First-principles data

Hf2V2Pd4Si7 (I4/mmm); GGA-PBE; highest spin magnetic moment among all atomic sites 0.280 Bohr magnetons
KSrIn3P4 (P-43m); GGA-PBEsol; formation enthalpy -0.07 eV/atom
La4CuAlO8 (C2/m), (010)-plane biaxial strain: +2.4%; GGA-PBEsol; lattice constant a 12.79 Å; b 5.240 Å; unit-cell edge length c 5.736 Å; calculated density 6.688 g cm⁻³; ⟨dNN⟩ 2.108 Å; minimum first-shell coordination distance d_min of Al 1.836 Å
In3Al3As2Sb4 (P3m1); r²SCAN; formation enthalpy -0.31 eV/atom
GaAlSb2 (R3m), +0.5% biaxial strain in the (0001) plane; GGA-PBE (remark: without LO-TO splitting); highest optical phonon frequency at Γ 306 cm^-1
double perovskite cesium silver indium bromide (Fm-3m), under an applied pressure of 4.5 GPa; GGA-PBE; lowest zone-center optical phonon frequency (negative if imaginary) 10.33 cm^-1
SnSi2 (P3m1); MACE-MPA-0 (machine-learned potential); formation enthalpy 0.14 eV/atom
NbCoAs (Pnma); GGA-PBE; formation enthalpy -0.52 eV/atom